Calculated properties

Al(111) (clean surface), ordered monolayer of the thiol C8H18S (R-SH → RS* + ½ H2, R = octyl), molecules packed at 3.63 per nm², 1 to a cell by optB88-vdW on rev-vdW-DF2 geometries (remark: not checked against measurements; a thicker slab binds a little more weakly) -> reaction energy per molecule (from the uncoated surface and the gas, negative if favourable) -2.13 eV
Ag(111) (clean surface), ordered monolayer of the amine C12H27N (R-NH2 → RNH2*, R = dodecyl), molecules packed at 4.63 per nm², 1 to a cell by r²SCAN+rVV10 on rev-vdW-DF2 geometries (remark: not checked against measurements) -> reaction energy per molecule (from the uncoated surface and the gas, negative if favourable) -1.48 eV, work function of the uncoated surface 4.53 eV
bare tetragonal SrTiO3(001), SrO-ended, ordered monolayer of the alcohol C18H38O (R-OH → RO* + H*, R = octadecyl, H* on a surface anion), molecules packed at 4.95 per nm², 3 to a cell by rev-vdW-DF2 (remark: not checked against measurements) -> reaction energy per molecule (from the uncoated surface and the gas, negative if favourable) -2.68 eV, reaction energy per area (from the uncoated surface and the gas, negative if favourable) -13.3 eV/nm²
bare α-Al2O3(0001), ordered monolayer of the thiol C7H8S (R-SH → RS* + H*, R = benzyl, H* on a surface anion), 5.11 molecules per nm², 2 per cell by BEEF-vdW on rev-vdW-DF2 geometries (remark: not checked against measurements) -> reaction energy per molecule (from the uncoated surface and the gas, negative if favourable) -1.41 eV
Ir(111) (clean surface), ordered monolayer of the thiol C11H24S (R-SH → RS* + ½ H2, R = undecyl), molecules packed at 5.24 per nm², 1 to a cell by optB88-vdW on rev-vdW-DF2 geometries (remark: not checked against measurements; a thicker slab probably binds a little more strongly) -> reaction energy per molecule (from the uncoated surface and the gas, negative if favourable) -2.70 eV
uncoated beta-Ga2O3(010), ordered monolayer of the thiol C8H18S (R-SH → RS* + H*, R = octyl, H* on a surface anion), molecules packed at 2.91 per nm², 2 to a cell by r²SCAN+rVV10 on rev-vdW-DF2 geometries (remark: not checked against measurements; the uncoated surface has a lower, rebuilt form) -> reaction energy per molecule (from the uncoated surface and the gas, negative if favourable) -3.06 eV
unmodified RuAl (110) surface, ordered monolayer of the sulfonic acid C12H26O3S (R-SO3H → RSO3* + ½ H2, R = dodecyl), molecules packed at 3.99 per nm², 1 to a cell by optB88-vdW on rev-vdW-DF2 geometries (remark: not checked against measurements; r2SCAN+rVV10's magnetism here may be an artefact) -> reaction energy per molecule (from the uncoated surface and the gas, negative if favourable) -3.00 eV
bare Rh(111), ordered monolayer of the thiol C2H6S (R-SH → RS* + ½ H2, R = ethyl), 4.02 molecules per nm², 1 per cell by rev-vdW-DF2 (remark: not checked against measurements) -> reaction energy per molecule (from the uncoated surface and the gas, negative if favourable) -2.05 eV, reaction energy per area (from the uncoated surface and the gas, negative if favourable) -8.2 eV/nm², work function of the uncoated surface 5.46 eV
bare monoclinic ZrO2(-111) substrate, ordered monolayer of the thiol C6H5F9S (R-SH → RS* + H*, R = 1H,1H,2H,2H-perfluorohexyl, H* on a surface anion), molecules packed at 2.25 per nm², 1 to a cell by optB88-vdW on rev-vdW-DF2 geometries (remark: not checked against measurements) -> reaction energy per molecule (from the uncoated surface and the gas, negative if favourable) -2.22 eV
pristine (110) surface of rutile GeO2, ordered monolayer of the thiol C8H18S (R-SH → RS* + H*, R = octyl, H* on a surface anion), molecules packed at 3.74 per nm², 2 to a cell by BEEF-vdW on rev-vdW-DF2 geometries (remark: not checked against measurements; sensitive to the slab's thickness) -> reaction energy per molecule (from the uncoated surface and the gas, negative if favourable) -1.20 eV
bare Pt(111), ordered monolayer of the amine C18H39N (R-NH2 → RNH2*, R = octadecyl), 5 molecules per nm², 1 per cell by rev-vdW-DF2 (remark: not checked against measurements) -> reaction energy per molecule (from the uncoated surface and the gas, negative if favourable) -2.31 eV, reaction energy per area (from the uncoated surface and the gas, negative if favourable) -11.5 eV/nm², work function of the uncoated surface 5.99 eV